First-principles data

r2SCAN+rVV10 gives Ag5AuTe6 in C2/m an average Bader volume of Ag of 19.5 Å³, an average Bader volume of Au of 21.6 Å³ and an average Bader volume of Te of 28.7 Å³.
r2SCAN+rVV10 predicts that C12H16N2O4 in P21/c has an average Bader volume of C of 8.9 Å³, an average Bader volume of H of 5.1 Å³, an average Bader volume of O of 15.9 Å³ and an average Bader volume of N of 13.6 Å³.
DFT (r2SCAN) predicts that PdP3O9 in Cc has an average Bader volume of Pd of 12.3 Å³, an average Bader volume of P of 2.9 Å³ and an average Bader volume of O of 15.4 Å³.
r2SCAN+U gives CaCo2(P2O7)2 in P1 an average Bader volume of Ca of 12.2 Å³, an average Bader volume of Co of 7.8 Å³, an average Bader volume of P of 2.7 Å³ and an average Bader volume of O of 14.7 Å³.
DFT (r2SCAN) gives Nb2Fe6B in I4/mmm an average Bader volume of Nb of 13.7 Å³, an average Bader volume of Fe of 12.1 Å³ and an average Bader volume of B of 8.3 Å³.
DFT (r2SCAN) gives LiAlB2O5 in C2/c an average Bader volume of Li of 3.3 Å³, an average Bader volume of Al of 3.5 Å³, an average Bader volume of B of 1.6 Å³ and an average Bader volume of O of 18.1 Å³.
DFT (r2SCAN) predicts that BaPd8O16 in Pc has an average Bader volume of Ba of 25.4 Å³, an average Bader volume of Pd of 11.3 Å³ and an average Bader volume of O of 11.8 Å³.
DFT (r2SCAN) predicts that Zr5Si2P2 in Cmce has an average Bader volume of Zr of 14.9 Å³, an average Bader volume of Si of 21.5 Å³ and an average Bader volume of P of 23.9 Å³.
r2SCAN+rVV10 predicts that Sr2AgTe3 in Cmcm has an average Bader volume of Ag of 23.5 Å³, an average Bader volume of Sr of 20.4 Å³ and an average Bader volume of Te of 44.4 Å³.
DFT (r2SCAN) predicts that manganese hexacyanoosmate(II) in P-31m has an average Bader volume of Mn of 10.5 Å³, an average Bader volume of Os of 14.1 Å³, an average Bader volume of C of 10.8 Å³ and an average Bader volume of N of 18.1 Å³.
DFT (r2SCAN) predicts that LaTi4N6 in Cmcm has an average Bader volume of La of 16.2 Å³, an average Bader volume of Ti of 7.6 Å³ and an average Bader volume of N of 12.3 Å³.
r2SCAN+U gives CrTiV2O6 in R3 an average Bader volume of Cr of 7.8 Å³, an average Bader volume of Ti of 7.0 Å³, an average Bader volume of V of 8.4 Å³ and an average Bader volume of O of 11.6 Å³.
r2SCAN+rVV10 predicts that Pd3In2Bi2 in R-3m has an average Bader volume of Pd of 19.2 Å³, an average Bader volume of In of 17.1 Å³ and an average Bader volume of Bi of 29.6 Å³.
DFT (r2SCAN) gives ZrCu2Zn in Fm-3m an average Bader volume of Zr of 13.7 Å³, an average Bader volume of Cu of 15.2 Å³ and an average Bader volume of Zn of 14.3 Å³.
r2SCAN+rVV10 predicts that Cs5Am2S4AtCl8 in Immm has an average Bader volume of Cs of 38.1 Å³, an average Bader volume of Am of 18.2 Å³, an average Bader volume of S of 28.3 Å³, an average Bader volume of At of 64.9 Å³ and an average Bader volume of Cl of 33.4 Å³.
DFT (r2SCAN) gives tantalum dioxyfluoride in Cc an average Bader volume of Ta of 9.2 Å³, an average Bader volume of O of 16.3 Å³ and an average Bader volume of F of 15.0 Å³.
r2SCAN+U+rVV10 predicts that Rb6Mn2CrCl12 in I4/mmm has an average Bader volume of Rb of 28.1 Å³, an average Bader volume of Mn of 10.9 Å³, an average Bader volume of Cr of 11.0 Å³ and an average Bader volume of Cl of 32.0 Å³.
DFT (r2SCAN) predicts that CrRh6Al in P4/mmm has an average Bader volume of Cr of 9.5 Å³, an average Bader volume of Rh of 15.6 Å³ and an average Bader volume of Al of 5.4 Å³.
DFT (r2SCAN) predicts that Lu2ZnS4 in Pnma has an average Bader volume of Lu of 13.9 Å³, an average Bader volume of Zn of 13.2 Å³ and an average Bader volume of S of 29.4 Å³.
r2SCAN+rVV10 predicts that CrV3Se8 in R-3m has an average Bader volume of Cr of 10.0 Å³, an average Bader volume of V of 9.6 Å³ and an average Bader volume of Se of 26.4 Å³.
DFT (r2SCAN) predicts that Ti6FeSi2 in P-62m has an average Bader volume of Ti of 11.8 Å³, an average Bader volume of Fe of 20.3 Å³ and an average Bader volume of Si of 22.8 Å³.
r2SCAN+rVV10 gives YMnInTe3 in P21/m an average Bader volume of Y of 16.5 Å³, an average Bader volume of Mn of 15.4 Å³, an average Bader volume of In of 30.2 Å³ and an average Bader volume of Te of 44.0 Å³.
DFT (r2SCAN) predicts that Au4SnGe2 in C2/m has an average Bader volume of Au of 22.5 Å³, an average Bader volume of Sn of 20.7 Å³ and an average Bader volume of Ge of 17.2 Å³.
DFT (r2SCAN) predicts that LaRhPb in P-62m has an average Bader volume of La of 22.2 Å³, an average Bader volume of Rh of 23.8 Å³ and an average Bader volume of Pb of 26.0 Å³.